Calculated properties

When Pt2SbP7F24 in R3m is calculated with HSE06+D3, the magnetic moment is 0.00 μ_B/atom.
We ran r2SCAN+rVV10 on GeSi2O6 in Pbcn and found that its magnetic moment is 0.00 μ_B/atom.
When V3Cu4 in Cmme is calculated with PBEsol, the magnetic moment is 0.00 μ_B/atom.
We ran r2SCAN+rVV10 on HgNb2S4 in R-3m (remark: the magnetic order is undecided) and found that its magnetic moment is 0.00 μ_B/atom.
We ran vdW-DF-cx on LiGe6(BF4)N6F6 in P-3 and found that its magnetic moment is 0.00 μ_B/atom.
When TlLaTe2 in P63/mmc is calculated with r2SCAN+rVV10, the magnetic moment is 0.00 μ_B/atom.
We ran PBEsol on Zr2Ru3Si in P63/mmc and found that its magnetic moment is 0.00 μ_B/atom.
When La4IrP2F2 in R-3m is calculated with r2SCAN, the magnetic moment is 0.00 μ_B/atom.
We ran r2SCAN on NaBa7Bi3Se3 in R3 and found that its magnetic moment is 0.00 μ_B/atom.
When Pb2Sc5Ti2N6 in P63/mmc is calculated with r2SCAN+rVV10, the magnetic moment is 0.00 μ_B/atom.
When FeCo7Al17Ge3 in Amm2 is calculated with r2SCAN (remark: the magnetic order is undecided), the magnetic moment is 0.04 μ_B/atom.
When Bi4As3Te in Pm is calculated with r2SCAN+rVV10, the magnetic moment is 0.00 μ_B/atom.
We ran r2SCAN on CuMg4Zn12Be2AlTe20 in I-4 and found that its magnetic moment is 0.00 μ_B/atom.
When NiPdAl2Si2 in P-4m2 is calculated with r2SCAN, the magnetic moment is 0.00 μ_B/atom.
We ran r2SCAN+rVV10 on Ta4SiTe4 in P4/m and found that its magnetic moment is 0.00 μ_B/atom.
We ran r2SCAN on Ti9GeS16 in P-3m1 and found that its magnetic moment is 0.00 μ_B/atom.
When CuHg2InS4 in Pmn21 is calculated with r2SCAN, the magnetic moment is 0.00 μ_B/atom.
When Ca4PBr5 in P21/m is calculated with r2SCAN+rVV10, the magnetic moment is 0.00 μ_B/atom.
When YGe in Pnma is calculated with r2SCAN, the magnetic moment is 0.00 μ_B/atom.
We ran r2SCAN on ScPd5Au4 in Cmmm and found that its magnetic moment is 0.00 μ_B/atom.
We ran r2SCAN on RhPd5 in P-3m1 and found that its magnetic moment is 0.54 μ_B/atom.
We ran r2SCAN on Hf3AlSi2 in Cmcm and found that its magnetic moment is 0.00 μ_B/atom.
When Ag2HgGeS4 in Pc is calculated with HSE06, the magnetic moment is 0.00 μ_B/atom.
We ran HSE06 on Ba2SnTe3 in P21/c and found that its magnetic moment is 0.00 μ_B/atom.